First-principles data

crystal; space group; theory; result; measured
tetragonal AgKO; I4/mmm; HSE06; "calculated least direct gap 2.94 eV; calculated band gap with spin-orbit coupling 2.94 eV"; -
triclinic Ba₉Ca₃Fe₈La₄O₃₀; P1; HSE06; calculated least direct gap 3.94 eV; -
KCuCdS2; P2/c; HSE06; "calculated least direct gap 3.52 eV; calculated band gap with spin-orbit coupling 3.19 eV"; -
trigonal Li₂MgO₆Se₂; P3̄; HSE06; "calculated least direct gap 5.77 eV; calculated band gap with spin-orbit coupling 5.36 eV"; -
hexagonal K₂O₃Ru; P6₃/m; HSE06; calculated least direct gap 3.39 eV; -
rhombohedral Na₂O₆PoTi; R3; HSE06; "calculated least direct gap 2.89 eV; calculated band gap with spin-orbit coupling 2.87 eV; calculated least direct gap with spin-orbit coupling 2.91 eV"; -
triclinic CsF₆GeV; P1; HSE06; calculated least direct gap 3.80 eV; -
monoclinic Al₂O₇SiSr₂; P2₁; HSE06; "calculated least direct gap 6.18 eV; calculated band gap with spin-orbit coupling 5.97 eV"; Al2O7SiSr2 (tetragonal, P-421m): optical gap = 5.72 eV (powder, host absorption edge, undoped, diffuse reflectance)
Rb3HTe; Pm-3m; HSE06; "calculated least direct gap 3.56 eV; calculated band gap with spin-orbit coupling 3.32 eV; calculated least direct gap with spin-orbit coupling 3.32 eV"; -
tetragonal Br₄K₁₀O₃; I4/mmm; HSE06; "calculated least direct gap 2.19 eV; calculated band gap with spin-orbit coupling 2.19 eV"; -
horváthite-(Y) (CF₂NaO₃Y); -; HSE06; "calculated least direct gap 7.53 eV; calculated band gap with spin-orbit coupling 7.34 eV"; -
orthorhombic PdSe₃TlU; Cmcm; HSE06; calculated least direct gap 0.73 eV; -
monoclinic O₉SiTi₂Y₂; C2/m; r2SCAN; calculated least direct gap 3.08 eV; -
monoclinic F₂NpO₃; C2/m; HSE06; "calculated least direct gap 2.17 eV; calculated band gap with spin-orbit coupling 1.77 eV; calculated least direct gap with spin-orbit coupling 1.79 eV"; -
monoclinic Cl₈In₂PaPb; P2/m; HSE06; calculated least direct gap 3.23 eV; -
orthorhombic CuKLu₂S₄; Cmcm; HSE06; "calculated least direct gap 2.19 eV; calculated band gap with spin-orbit coupling 2.01 eV"; -
rhombohedral BiMgO₃; R3; GW (G0W0@r2SCAN); "calculated least direct gap 2.97 eV; quasiparticle weight at valence top 0.75; quasiparticle weight at conduction bottom 0.77; calculated band gap with spin-orbit coupling 2.36 eV; calculated least direct gap with spin-orbit coupling 2.97 eV"; -
triclinic C₆H₉Cl₃N₂O₅Sn; P1̄; HSE06; "calculated least direct gap 4.08 eV; calculated band gap with spin-orbit coupling 4.08 eV; calculated least direct gap with spin-orbit coupling 4.08 eV"; -
rhombohedral HgP₂; R3m; r2SCAN+rVV10; "calculated least direct gap 0.93 eV; calculated band gap with spin-orbit coupling 0.65 eV"; -
orthorhombic F₅Pd₂Rb; Imma; HSE06; calculated least direct gap 2.58 eV; -
monoclinic FeMg₃O₄; P2₁/m; HSE06; calculated least direct gap 2.89 eV; -
tetragonal CoLa₂RaS₅; I4/mcm; HSE06; "calculated least direct gap 2.59 eV; calculated band gap with spin-orbit coupling 2.48 eV"; -
triclinic C₁₂H₁₂BiI₃N₂; P1̄; HSE06; "calculated least direct gap 3.30 eV; calculated band gap with spin-orbit coupling 2.72 eV; calculated least direct gap with spin-orbit coupling 2.78 eV"; -
Rb2Cd2BiAs; P4mm; r2SCAN+rVV10; "calculated least direct gap 0.22 eV; calculated band gap with spin-orbit coupling 0.00 eV"; -
monoclinic CaIrF₆·2H₂O; P2₁/c; HSE06; calculated least direct gap 2.21 eV; -
monoclinic CaCeK₂Se₄; P2/m; HSE06; "calculated least direct gap 2.01 eV; calculated band gap with spin-orbit coupling 1.65 eV; calculated least direct gap with spin-orbit coupling 1.84 eV"; -
chalcopyrite ZnGeSb2; I-42d; HSE06; "calculated least direct gap 0.60 eV; calculated band gap with spin-orbit coupling 0.38 eV; calculated least direct gap with spin-orbit coupling 0.38 eV"; -
Cs2NpO2S2; C2/m; HSE06; calculated least direct gap 2.16 eV; -
triclinic Bi₁₁O₂₀P; P1; HSE06; "calculated least direct gap 2.32 eV; calculated band gap with spin-orbit coupling 2.22 eV; calculated least direct gap with spin-orbit coupling 2.30 eV"; -
monoclinic BrCdIO₂Sn₂; Cm; HSE06; "calculated least direct gap 2.56 eV; calculated band gap with spin-orbit coupling 2.26 eV; calculated least direct gap with spin-orbit coupling 2.44 eV"; -
trigonal AgBr₂Li; P3m1; HSE06; "calculated least direct gap 3.44 eV; calculated band gap with spin-orbit coupling 3.37 eV"; -
rhombohedral ordered Sr₀.₅Ca₀.₅Se; R3̄m; r2SCAN+rVV10; calculated least direct gap 3.26 eV; -